Simulation summary

formula, space group, case, method, remark, result
Zr2Si2TeSe, "P4mm, #99", -, DFT (r2SCAN), -, bulk modulus 55 GPa
NbV2MoB4, Amm2, -, DFT (r2SCAN), -, density 6.969 g/cm³; mean distance to the nearest neighbour 2.057 Å; lattice constant a 6.092 Å; lattice constant b 3.140 Å; lattice constant c 8.319 Å; mean distance from the V site to its 7 nearest neighbours 2.316 Å
Fe2AlGe, "P4/mmm, #123", -, DFT (PBEsol), -, longitudinal speed of sound in a polycrystal 6.897 km/s; transverse speed of sound in a polycrystal 3.878 km/s; elastic Debye temperature 571.9 K
Ag2ZnSn, "Cmmm, #65", -, DFT (r2SCAN), -, formation energy 0.15 eV per atom
tetragonal silver indium sulfide, -, +3% shear strain between [100] and [001], CHGNet 0.3.0 (machine-learned potential), without LO-TO splitting, highest zone-center phonon frequency 237 cm⁻¹
Li6YLuAs4, "C2/m, #12", -, PET-OMAD-S (machine-learned potential), without LO-TO splitting, highest zone-center phonon frequency 468 cm⁻¹
Sc2PbSb, "R-3m, #166", -, OFR2, -, formation energy -0.69 eV per atom
MgPb3Sn2Te6, "C2/m, #12", at 2 GPa, HISS, -, calculated band gap 0.87 eV
LaV2CoIr, "Cmcm, #63", -, BEEF-vdW, -, volume 18.0 Å³ per atom
Ag2AlInSeS3, "P1, #1", -, DFT (PBEsol), -, formation energy -0.57 eV per atom
Y5SbP4, "Immm, #71", -, DFT (r2SCAN), -, lowest optical phonon at the zone centre (negative if imaginary) 77.40 cm⁻¹
BiGaF6, "R-3, #148", +1% biaxial strain in the (11-20) plane, DFT (PBEsol), -, calculated band gap 4.69 eV